Task: estimate the DFT-r2SCAN result for a Mn₆Co₆Ga₃Ge(011̄5) slab (space group #166).
Answer: surface energy γ 2.02 J m-2

Task: estimate the DFT-r2SCAN result for the (001) surface of Fe5SiB2 (space group I4/mcm).
Answer: surface energy γ 2.30 J m-2

Task: estimate the DFT-r2SCAN result for a SrAuAs(101̄3) slab (space group #194).
Answer: surface energy γ 0.80 J m-2

Task: estimate the DFT-r2SCAN result for a LiRhTiO₄(011) slab (space group #74).
Answer: surface energy γ 1.41 J m-2

Task: estimate the DFT-r2SCAN result for a Ba₂CdTeO₆(101̄4) slab (space group #148).
Answer: surface energy γ 1.13 J m-2

Task: estimate the r2SCAN+rVV10 result for the (11-22) surface of SbCl5 (space group P63/mmc).
Answer: surface energy γ 0.09 J m-2

Q: What does r2SCAN+rVV10 give for a NbI₃Cl(112̄) slab (space group #12)?
A: The surface energy γ is 0.18 J m-2.

Task: estimate the DFT-r2SCAN result for a rock salt yttrium arsenide(100) slab (space group #225).
Answer: surface energy γ 0.74 J m-2

Task: estimate the DFT-r2SCAN result for a Bi₂Mg₄O₉(101̄4) slab (space group #165).
Answer: surface energy γ 1.38 J m-2

Task: estimate the DFT-r2SCAN result for a CePdIn₄(150) slab (space group #63).
Answer: surface energy γ 0.86 J m-2

Q: What does DFT-r2SCAN give for a γ-Sr₂GeSe₄(110) slab?
A: The surface energy γ is 0.36 J m-2.

Task: estimate the DFT-r2SCAN result for a ScIn₂(151) slab (space group #65).
Answer: surface energy γ 0.97 J m-2